LAK on r2SCAN geometries predicts that a Zn atom (bonded to 4 O; 2.42 Å from the defect) at interstitial H (charge -1; as a hydroxyl; nearest metals Zn at 2.4 Å, Ga at 2.4 Å, Zn at 2.4 Å, Zn at 2.7 Å and Zn at 2.7 Å) in a-Ga-Zn-O (cation ratio Ga:Zn = 1:2) (remark: such values missed their lab check; a learned potential made the glass; metals trap two of the electrons, and in HSE06 such forms are almost never as stable as charge +1) has a quadrupole coupling C_Q of ⁶⁷Zn of -12.3 MHz.
HSE06 on r2SCAN geometries predicts that a Zn atom (bonded to 3 O; to 4 O without the defect; 2.57 Å from the defect) at interstitial H (charge -1; as a hydroxyl; nearest metals Zn at 2.1 Å, Ga at 2.4 Å, In at 2.5 Å, Zn at 2.6 Å and Zn at 2.7 Å) in InGaZnO₄ (amorphous) (remark: such values missed their lab check; a learned potential made the glass; metals trap two of the electrons, and in HSE06 such forms are almost never as stable as charge +1; includes a lasting rearrangement of the glass; the sign means little, as η is near 1) has a quadrupole coupling C_Q of ⁶⁷Zn of -15.1 MHz.
DFT-r2SCAN predicts that a Zn atom (bonded to 4 O; 3.36 Å from the defect) at interstitial H (charge +1; as a hydroxyl; nearest metals Zn at 2.4 Å, Zn at 2.6 Å, In at 2.7 Å, In at 2.9 Å and Zn at 3.0 Å) in a-InGaZnO (In:Ga:Zn = 5:1:6) (remark: such values missed their lab check; a learned potential made the glass) has a quadrupole coupling C_Q of ⁶⁷Zn of 27.6 MHz and a field-gradient asymmetry η of 0.64.
DFT-r2SCAN gives a Zn atom (bonded to 4 O at 1.89 to 2.11 Å) in amorphous In-Ga-Zn oxide (In:Ga:Zn = 4:2:3) (defect-free, quenched sample 3) (remark: such values missed their lab check; a learned potential made the glass; the sign means little, as η is near 1) a quadrupole coupling C_Q of ⁶⁷Zn of -25.1 MHz and a field-gradient asymmetry η of 0.98.
LAK on r2SCAN geometries gives a Zn atom (bonded to 5 O; 3.32 Å from the defect) at interstitial H (charge -1; as H on metal; nearest metals Zn at 1.7 Å, Zn at 1.7 Å, Ga at 2.6 Å, Zn at 2.7 Å and Ga at 3.0 Å) in a-InGaZnO (In:Ga:Zn = 1:3:6) (remark: such values missed their lab check; a learned potential made the glass; usually not the lowest form at this charge) a quadrupole coupling C_Q of ⁶⁷Zn of -22.9 MHz.
DFT-r2SCAN predicts that a Zn atom (bonded to 4 O; 3.22 Å from the defect) at an O vacancy holding two H (charge 0; as two H on metals; the missing O was bonded to 3 In and 1 Zn; nearest metals Zn at 1.9 Å, In at 2.1 Å, In at 2.2 Å, In at 2.7 Å and Zn at 3.2 Å) in amorphous In-Zn oxide (In:Zn = 1:1) (remark: such values missed their lab check; a learned potential made the glass) has a quadrupole coupling C_Q of ⁶⁷Zn of 27.2 MHz and a field-gradient asymmetry η of 0.32.
LAK on r2SCAN geometries gives a Zn atom (bonded to 4 O; 3.86 Å from the defect) at interstitial H (charge -1; as a hydroxyl; nearest metals Zn at 2.6 Å, In at 2.6 Å, In at 2.7 Å, Ga at 3.0 Å and Ga at 3.1 Å) in amorphous In-Ga-Zn oxide (In:Ga:Zn = 1:3:2) (remark: such values missed their lab check; a learned potential made the glass; metals trap two of the electrons, and in HSE06 such forms are almost never as stable as charge +1; the sign means little, as η is near 1) a quadrupole coupling C_Q of ⁶⁷Zn of 9.7 MHz.
DFT-r2SCAN gives a Zn atom (bonded to 4 O; 3.04 Å from the defect) at an O vacancy (charge +2; the missing O was bonded to 1 Ga and 2 Zn; nearest metals Ga at 1.9 Å, Zn at 2.9 Å, Ga at 2.9 Å, Zn at 3.0 Å and Zn at 3.1 Å) in a-Ga-Zn-O (cation ratio Ga:Zn = 2:1) (remark: such values missed their lab check; a learned potential made the glass) a quadrupole coupling C_Q of ⁶⁷Zn of 25.5 MHz and a field-gradient asymmetry η of 0.24.